Computed values

monoclinic Ta3AlSi5 (C2) / DFT (r2SCAN) / volume 14.7 Å³/atom
triclinic Fe5Pd3 (P-1) / DFT (r2SCAN) / volume 13.3 Å³/atom
orthorhombic CoVO4 (Imma) / r2SCAN+U / volume 9.4 Å³/atom
trigonal CoGa5(BO3)6 (P321) / DFT (r2SCAN) / volume 8.4 Å³/atom